crystal; space group; theory; remark; energy of mixing from Fe3Pt and Cu3Pt in the Pm-3m structure [meV/atom]
Fe₂CuPt; P4/mmm, #123; MACE-MPA-0 (machine-learned potential); doubtful: the cell and its end members may not have kept one structure; 17.49
FeCu2Pt; P4/mmm; DFT (LDA); doubtful: it includes the strain energy of another functional's geometry; 98.31